DFT results

At the revTPSS level, a neutral interstitial C atom in W2Si (#140) (simulation box of 24 atoms) shows a density of states within about 0.4 eV of the Fermi energy of 0.532 states/eV per atom.
According to DFT (r2SCAN), As at the Ge position in Ta4AlGe (#97) (1 in every 4 substituted) has a ΔE_sub of -0.1 eV.